Relaxed structures from a DFT study of the step Cl* + H* → HCl(g) (at an adatom and the nearest rest atom (Si-Cl and Ge-H)) on otherwise clean Si(111)-2×2 with adatoms

They can include metastable forms, forms that only their symmetry keeps from distorting, and reference structures, such as a clean host or a free molecule. Many lattices were held, and may come from another functional. Learned potentials proposed many of the starting structures, and made any amorphous part.

A slab (1 Cl, 1 Ge, 13 H and 98 Si atoms), relaxed in r2SCAN+rVV10 with the first 36 atoms held:
113
Lattice="13.3149 0 0 6.6575 11.5311 0 0 0 25" pbc="T T F"
H 0 0 4.75
H 6.657 0 4.75
H 3.329 1.922 4.75
H 9.986 1.922 4.75
H 6.658 3.844 4.75
H 13.315 3.844 4.75
H 3.329 5.766 4.75
H 9.986 5.766 4.75
H 6.657 7.687 4.75
H 13.315 7.687 4.75
H 9.986 9.609 4.75
H 16.644 9.609 4.75
Si 0 0 6.24
Si 6.657 0 6.24
Si 3.329 1.922 6.24
Si 9.986 1.922 6.24
Si 6.658 3.844 6.24
Si 13.315 3.844 6.24
Si 3.329 5.766 6.24
Si 9.986 5.766 6.24
Si 6.657 7.687 6.24
Si 13.315 7.687 6.24
Si 9.986 9.609 6.24
Si 16.644 9.609 6.24
Si 2.219 0 7.025
Si 8.877 0 7.025
Si 5.548 1.922 7.025
Si 12.205 1.922 7.025
Si 2.219 3.844 7.025
Si 8.877 3.844 7.025
Si 5.548 5.766 7.025
Si 12.205 5.766 7.025
Si 8.877 7.687 7.025
Si 15.534 7.687 7.025
Si 5.548 9.609 7.025
Si 12.205 9.609 7.025
Si 5.545 1.922 9.333
Si 12.207 5.769 9.334
Si 5.55 9.607 9.334
Si 2.214 0.006 9.387
Si 12.208 1.922 9.384
Si 8.875 3.85 9.384
Si 15.528 3.838 9.387
Si 5.556 5.767 9.387
Si 8.873 7.684 9.387
Si 15.531 7.692 9.387
Si 12.213 9.607 9.387
Si 15.533 11.525 9.384
Si 4.45 0.02 10.14
Si 7.735 1.922 10.131
Si 4.45 3.824 10.139
Si 11.113 3.873 10.137
Si 14.4 5.765 10.146
Si 4.45 7.709 10.146
Si 11.108 7.666 10.146
Si 7.742 9.61 10.147
Si 17.77 11.501 10.137
Si 14.419 1.922 10.202
Si 7.769 5.766 10.203
Si 14.426 9.609 10.203
Si 4.478 0.057 12.495
Si 7.71 1.923 12.472
Si 4.479 3.788 12.494
Si 11.129 3.905 12.478
Si 14.343 5.759 12.502
Si 11.13 7.615 12.501
Si 17.788 7.761 12.501
Si 7.685 9.618 12.503
Si 17.786 11.47 12.479
Si 14.403 1.923 12.576
Si 7.776 5.776 12.576
Si 14.433 9.6 12.577
Si 9.993 1.922 12.918
Si 16.64 5.771 12.924
Si 9.982 9.604 12.925
Si 13.306 0.01 13.416
Si 3.309 1.923 13.359
Si 13.307 3.836 13.416
Si 6.675 3.852 13.374
Si 9.981 5.756 13.414
Si 6.659 7.683 13.403
Si 13.317 7.693 13.404
Si 16.639 9.619 13.414
Si 13.332 11.524 13.375
Si 9.988 1.925 15.151
Si 16.628 5.782 15.2
Si 9.971 9.602 15.201
Si 3.309 1.925 15.751
Si 6.696 3.852 15.77
Si 13.196 3.945 15.821
Si 10.127 5.746 15.819
Si 13.241 7.546 15.808
Si 6.585 7.832 15.807
Si 16.784 9.633 15.819
Si 19.852 11.432 15.822
Si 13.354 11.527 15.771
Si 15.54 3.974 16.329
Si 5.425 5.798 16.327
Si 15.586 7.614 16.319
Si 8.929 7.765 16.319
Si 12.083 9.579 16.328
Si 8.881 11.405 16.33
Si 9.013 0.161 16.388
Si 12.007 1.923 16.386
Si 9.012 3.687 16.388
Ge 5.546 1.925 16.537
Si 12.199 5.763 16.923
Si 18.856 9.612 16.923
Si 16.633 5.78 17.609
Si 9.974 9.596 17.61
Si 9.993 1.924 17.791
H 5.531 1.925 18.076
Cl 9.97 1.925 19.862

A slab (1 Cl, 1 Ge, 13 H and 98 Si atoms), relaxed in rev-vdW-DF2 with the first 36 atoms held:
113
Lattice="13.3149 0 0 6.6575 11.5311 0 0 0 25" pbc="T T F"
H 0 0 4.75
H 6.657 0 4.75
H 3.329 1.922 4.75
H 9.986 1.922 4.75
H 6.658 3.844 4.75
H 13.315 3.844 4.75
H 3.329 5.766 4.75
H 9.986 5.766 4.75
H 6.657 7.687 4.75
H 13.315 7.687 4.75
H 9.986 9.609 4.75
H 16.644 9.609 4.75
Si 0 0 6.24
Si 6.657 0 6.24
Si 3.329 1.922 6.24
Si 9.986 1.922 6.24
Si 6.658 3.844 6.24
Si 13.315 3.844 6.24
Si 3.329 5.766 6.24
Si 9.986 5.766 6.24
Si 6.657 7.687 6.24
Si 13.315 7.687 6.24
Si 9.986 9.609 6.24
Si 16.644 9.609 6.24
Si 2.219 0 7.025
Si 8.877 0 7.025
Si 5.548 1.922 7.025
Si 12.205 1.922 7.025
Si 2.219 3.844 7.025
Si 8.877 3.844 7.025
Si 5.548 5.766 7.025
Si 12.205 5.766 7.025
Si 8.877 7.687 7.025
Si 15.534 7.687 7.025
Si 5.548 9.609 7.025
Si 12.205 9.609 7.025
Si 5.544 1.922 9.341
Si 12.207 5.769 9.341
Si 5.55 9.606 9.341
Si 2.214 0.006 9.398
Si 12.208 1.922 9.394
Si 8.875 3.85 9.395
Si 15.528 3.837 9.398
Si 5.556 5.768 9.398
Si 8.873 7.684 9.398
Si 15.531 7.692 9.398
Si 12.213 9.607 9.398
Si 15.533 11.525 9.395
Si 4.451 0.02 10.161
Si 7.734 1.922 10.15
Si 14.418 1.922 10.225
Si 4.451 3.824 10.159
Si 11.114 3.875 10.156
Si 7.77 5.766 10.226
Si 14.399 5.765 10.166
Si 4.451 7.709 10.166
Si 11.108 7.665 10.166
Si 7.741 9.61 10.167
Si 14.427 9.609 10.226
Si 17.771 11.5 10.156
Si 4.481 0.06 12.525
Si 7.707 1.922 12.5
Si 4.482 3.784 12.524
Si 11.132 3.91 12.506
Si 14.337 5.757 12.532
Si 11.134 7.609 12.531
Si 17.79 7.767 12.531
Si 7.679 9.618 12.533
Si 17.791 11.465 12.506
Si 14.401 1.923 12.609
Si 7.777 5.778 12.61
Si 14.435 9.598 12.61
Si 9.995 1.922 12.94
Si 16.64 5.772 12.945
Si 9.982 9.602 12.946
Si 3.308 1.923 13.401
Si 6.677 3.853 13.417
Si 6.659 7.684 13.448
Si 13.317 7.692 13.448
Si 13.335 11.523 13.418
Si 13.305 0.009 13.462
Si 13.305 3.836 13.462
Si 9.983 5.755 13.46
Si 16.641 9.621 13.461
Si 9.99 1.925 15.185
Si 16.627 5.784 15.238
Si 9.969 9.6 15.239
Si 3.306 1.925 15.799
Si 6.699 3.856 15.82
Si 13.358 11.521 15.821
Si 13.188 3.955 15.876
Si 10.14 5.746 15.872
Si 13.234 7.533 15.86
Si 6.579 7.844 15.86
Si 16.797 9.634 15.873
Si 19.843 11.423 15.876
Si 9.018 0.16 16.439
Si 12.01 1.924 16.437
Si 9.017 3.688 16.438
Si 15.536 3.977 16.378
Si 5.426 5.804 16.377
Si 15.583 7.619 16.365
Si 8.927 7.761 16.366
Si 12.082 9.573 16.377
Si 8.876 11.404 16.378
Ge 5.548 1.923 16.597
Si 12.199 5.764 17.029
Si 18.857 9.612 17.029
Si 16.63 5.785 17.69
Si 9.972 9.594 17.69
Si 9.995 1.925 17.869
H 5.531 1.923 18.151
Cl 9.968 1.926 19.961

A slab (1 Cl, 1 Ge, 13 H and 98 Si atoms), relaxed in PBEsol with the first 36 atoms held:
113
Lattice="13.3149 0 0 6.6575 11.5311 0 0 0 25" pbc="T T F"
H 0 0 4.75
H 6.657 0 4.75
H 3.329 1.922 4.75
H 9.986 1.922 4.75
H 6.658 3.844 4.75
H 13.315 3.844 4.75
H 3.329 5.766 4.75
H 9.986 5.766 4.75
H 6.657 7.687 4.75
H 13.315 7.687 4.75
H 9.986 9.609 4.75
H 16.644 9.609 4.75
Si 0 0 6.24
Si 6.657 0 6.24
Si 3.329 1.922 6.24
Si 9.986 1.922 6.24
Si 6.658 3.844 6.24
Si 13.315 3.844 6.24
Si 3.329 5.766 6.24
Si 9.986 5.766 6.24
Si 6.657 7.687 6.24
Si 13.315 7.687 6.24
Si 9.986 9.609 6.24
Si 16.644 9.609 6.24
Si 2.219 0 7.025
Si 8.877 0 7.025
Si 5.548 1.922 7.025
Si 12.205 1.922 7.025
Si 2.219 3.844 7.025
Si 8.877 3.844 7.025
Si 5.548 5.766 7.025
Si 12.205 5.766 7.025
Si 8.877 7.687 7.025
Si 15.534 7.687 7.025
Si 5.548 9.609 7.025
Si 12.205 9.609 7.025
Si 5.544 1.921 9.332
Si 12.207 5.769 9.332
Si 5.55 9.606 9.332
Si 2.214 0.006 9.388
Si 12.208 1.922 9.385
Si 8.876 3.85 9.385
Si 15.528 3.837 9.388
Si 5.556 5.768 9.388
Si 8.873 7.683 9.389
Si 15.531 7.692 9.388
Si 12.213 9.607 9.388
Si 15.533 11.525 9.386
Si 4.451 0.02 10.142
Si 7.734 1.922 10.131
Si 4.451 3.823 10.14
Si 11.114 3.875 10.137
Si 14.399 5.765 10.148
Si 4.451 7.709 10.147
Si 11.108 7.665 10.148
Si 7.741 9.61 10.149
Si 17.771 11.5 10.138
Si 14.419 1.922 10.206
Si 7.769 5.765 10.206
Si 14.427 9.609 10.206
Si 4.482 0.063 12.498
Si 7.703 1.922 12.474
Si 4.483 3.781 12.497
Si 11.134 3.913 12.48
Si 14.333 5.758 12.505
Si 11.134 7.605 12.505
Si 17.791 7.77 12.504
Si 7.675 9.619 12.506
Si 17.791 11.461 12.48
Si 14.401 1.923 12.58
Si 7.777 5.777 12.58
Si 14.434 9.599 12.58
Si 9.995 1.922 12.884
Si 16.639 5.772 12.885
Si 9.982 9.602 12.887
Si 13.306 0.012 13.429
Si 3.305 1.922 13.367
Si 13.307 3.834 13.428
Si 6.677 3.854 13.384
Si 9.979 5.754 13.427
Si 6.66 7.681 13.414
Si 13.318 7.695 13.415
Si 16.636 9.62 13.427
Si 13.335 11.521 13.385
Si 9.989 1.925 15.124
Si 16.625 5.785 15.169
Si 9.968 9.6 15.171
Si 3.306 1.925 15.754
Si 6.698 3.854 15.775
Si 13.187 3.954 15.827
Si 10.138 5.746 15.824
Si 13.235 7.534 15.812
Si 6.58 7.843 15.811
Si 16.796 9.634 15.824
Si 19.843 11.423 15.828
Si 13.358 11.522 15.776
Si 15.537 3.981 16.312
Si 5.419 5.803 16.31
Si 15.586 7.615 16.301
Si 8.929 7.765 16.302
Si 12.077 9.573 16.312
Si 8.877 11.399 16.315
Si 9.021 0.163 16.377
Si 12.005 1.923 16.375
Si 9.019 3.685 16.377
Ge 5.547 1.922 16.539
Si 12.199 5.764 16.961
Si 18.856 9.612 16.961
Si 16.63 5.784 17.601
Si 9.971 9.593 17.603
Si 9.995 1.925 17.792
H 5.53 1.923 18.085
Cl 9.971 1.926 19.87
